{"formula": "CuNi2Se3", "sg": "P21/m", "xc": "r2SCAN+rVV10", "magnetization M [Bohr magnetons per atom]": 0.00}